crystal; symmetry; system; method; remark; result
AlSc2Y3N6 (010) surface; C2/m; 14.7 Å film; LDA; doubtful: it includes the strain energy of another functional's geometry; γ_surf 2.6 J m-2
RbNaPb2As2; P3m1; (11-20) surface, 6.4 Å film; PBEsol; -; electron affinity (EA) 3.2 eV